First-principles data

CaBePH (P3m1) / diffusion Monte Carlo on cohesion (with LDA's fixed nodes, against r²SCAN) / change in cohesive energy on going from DFT to diffusion QMC: -0.21 eV atom⁻¹
BaMgO6SrTe (P4/nmm, #129) / diffusion Monte Carlo on cohesion (with LDA's fixed nodes, against r²SCAN) / change in cohesive energy on going from DFT to diffusion QMC: -0.23 eV atom⁻¹
Sr2OI2 (Ibam) / diffusion Monte Carlo on cohesion (with LDA's fixed nodes, against r²SCAN) / change in cohesive energy on going from DFT to diffusion QMC: -0.01 eV atom⁻¹
AsBBaO5 (P3121, #152) / diffusion Monte Carlo on cohesion (with LDA's fixed nodes, against r²SCAN) / change in cohesive energy on going from DFT to diffusion QMC: -0.02 eV atom⁻¹
KNaO4S (P3m1, #156) / diffusion Monte Carlo on cohesion (with LDA's fixed nodes, against r²SCAN) / change in cohesive energy on going from DFT to diffusion QMC: -0.06 eV atom⁻¹
Rb2TeBr6 (I4/m) / diffusion Monte Carlo on cohesion (with LDA's fixed nodes, against r²SCAN) / change in cohesive energy on going from DFT to diffusion QMC: -0.02 eV atom⁻¹
BaMg2P2 (P-3m1, #164) / diffusion Monte Carlo on cohesion (with LDA's fixed nodes, against r²SCAN) / change in cohesive energy on going from DFT to diffusion QMC: -0.13 eV atom⁻¹
P2Se5 (Fdd2) / diffusion Monte Carlo on cohesion (with LDA's fixed nodes, against r²SCAN+rVV10) / change in cohesive energy on going from DFT to diffusion QMC: -0.18 eV atom⁻¹